Computed values

| compound | case | method | remark | result |
|---|---|---|---|---|
| hcp Ru(0001) / 3.5 C atoms nm⁻² / hcp Ru(0001) | layers listed bottom to top, close-packed directions aligned | DFT-r2SCAN | this method missed its lab check; an idealized interface | work of separation (at the weakest cut) 4.97 J/m² |
| asymmetric Σ3 [1-10] tilt boundary joining the (552) and (112) planes of two body-centred cubic tungsten grains | - | DFT-r2SCAN | not checked against measurements | work of separation 5.18 J/m² |
| the Σ25 (710)[001] symmetric tilt grain boundary in bcc Fe | - | DFT-PBEsol | not checked against measurements | work of separation 4.91 J/m² |
| Σ15 (5-12)[11-2] symmetric tilt grain boundary in fcc Rh | - | DFT-PBEsol | not checked against measurements | work of separation 4.31 J/m² |